Sn$_{2}$GaNb$_{5}$ (space group I4/mcm) by DFT (r2SCAN) → ⟨q$_{Bader}$⟩(Nb) 0.58 e, ⟨q$_{Bader}$⟩(Ga) -0.90 e, ⟨q$_{Bader}$⟩(Sn) -1.00 e
Zn$_{2}$MgCa$_{2}$ (space group Cmmm) by DFT (r2SCAN) → ⟨q$_{Bader}$⟩(Ca) 1.31 e, ⟨q$_{Bader}$⟩(Mg) -0.05 e, ⟨q$_{Bader}$⟩(Zn) -1.28 e
C6H13NO4 (space group P2/c) by r²SCAN+rVV10 → ⟨q$_{Bader}$⟩(C) 0.67 e, ⟨q$_{Bader}$⟩(H) 0.16 e, ⟨q$_{Bader}$⟩(O) -1.25 e, ⟨q$_{Bader}$⟩(N) -1.12 e
Hg$_{3}$Te$_{2}$Cl$_{2}$ (space group I2$_{1}$3) by r²SCAN+rVV10 → ⟨q$_{Bader}$⟩(Hg) 0.40 e, ⟨q$_{Bader}$⟩(Te) 0.08 e, ⟨q$_{Bader}$⟩(Cl) -0.68 e
Au$_{2}$Rh$_{2}$Ba$_{5}$ (space group Cmce) by DFT (r2SCAN) → ⟨q$_{Bader}$⟩(Ba) 1.10 e, ⟨q$_{Bader}$⟩(Rh) -1.51 e, ⟨q$_{Bader}$⟩(Au) -1.24 e
Cs3BrCl2 (space group P-3m1) by r²SCAN+rVV10 → ⟨q$_{Bader}$⟩(Cs) 0.85 e, ⟨q$_{Bader}$⟩(Br) -0.83 e, ⟨q$_{Bader}$⟩(Cl) -0.86 e
SrZr$_{4}$As$_{6}$O$_{24}$ (space group R-3) by DFT (r2SCAN) → ⟨q$_{Bader}$⟩(Sr) 1.73 e, ⟨q$_{Bader}$⟩(Zr) 2.79 e, ⟨q$_{Bader}$⟩(As) 2.92 e, ⟨q$_{Bader}$⟩(O) -1.27 e
BiAu$_{2}$Sr$_{2}$P (space group P-6m2) by r²SCAN+rVV10 → ⟨q$_{Bader}$⟩(Sr) 1.46 e, ⟨q$_{Bader}$⟩(Au) -0.77 e, ⟨q$_{Bader}$⟩(Bi) -0.46 e, ⟨q$_{Bader}$⟩(P) -0.93 e
Ca$_{2}$SrBa (space group P4mm) by DFT (r2SCAN) → ⟨q$_{Bader}$⟩(Ba) 0.49 e, ⟨q$_{Bader}$⟩(Sr) 0.33 e, ⟨q$_{Bader}$⟩(Ca) -0.41 e
CoZrScGe$_{2}$ (space group C2/m) by DFT (r2SCAN) → ⟨q$_{Bader}$⟩(Sc) 1.54 e, ⟨q$_{Bader}$⟩(Zr) 1.31 e, ⟨q$_{Bader}$⟩(Co) -0.52 e, ⟨q$_{Bader}$⟩(Ge) -1.17 e
Au$_{2}$BaSiTe$_{4}$ (space group I-42m) by r²SCAN+rVV10 → ⟨q$_{Bader}$⟩(Ba) 1.43 e, ⟨q$_{Bader}$⟩(Au) -0.22 e, ⟨q$_{Bader}$⟩(Si) 0.87 e, ⟨q$_{Bader}$⟩(Te) -0.47 e
Sn$_{3}$InAg$_{4}$La$_{2}$ (space group P-4m2) by DFT (r2SCAN) → ⟨q$_{Bader}$⟩(La) 1.55 e, ⟨q$_{Bader}$⟩(Ag) -0.57 e, ⟨q$_{Bader}$⟩(In) 0.08 e, ⟨q$_{Bader}$⟩(Sn) -0.29 e
HgNaBr$_{3}$ (space group P-1) by r²SCAN+rVV10 → ⟨q$_{Bader}$⟩(Na) 0.88 e, ⟨q$_{Bader}$⟩(Hg) 0.75 e, ⟨q$_{Bader}$⟩(Br) -0.54 e
Ca-Ir-Bi compound Ca5Ir2Bi (space group No. 140) by DFT (r2SCAN) → ⟨q$_{Bader}$⟩(Ca) 1.29 e, ⟨q$_{Bader}$⟩(Ir) -2.16 e, ⟨q$_{Bader}$⟩(Bi) -2.15 e
WRh2Pt2 (space group C2/m) by DFT (r2SCAN) → ⟨q$_{Bader}$⟩(W) 1.26 e, ⟨q$_{Bader}$⟩(Rh) -0.12 e, ⟨q$_{Bader}$⟩(Pt) -0.50 e
C$_{6}$H$_{5}$F$_{4}$NO$_{3}$S (space group P2$_{1}$/c) by r²SCAN+rVV10 → ⟨q$_{Bader}$⟩(C) 0.47 e, ⟨q$_{Bader}$⟩(H) 0.17 e, ⟨q$_{Bader}$⟩(O) -1.40 e, ⟨q$_{Bader}$⟩(N) -0.69 e, ⟨q$_{Bader}$⟩(S) 3.50 e, ⟨q$_{Bader}$⟩(F) -0.58 e